amorphous InGaZnO4 of low density (4.75 g/cm³), Zn atom (bonded to 4 O; 3.95 Å from the defect) at an O vacancy holding one H (charge +1; as H on metal; the missing O was bonded to 2 In and 1 Ga; nearest metals Ga at 1.9 Å, In at 2.4 Å, In at 2.9 Å, Zn at 3.3 Å and Zn at 4.0 Å) by LAK on r2SCAN geometries (remark: such values missed their lab check; a learned potential made the glass) => ⁶⁷Zn quadrupole coupling constant (C_Q) 18.5 MHz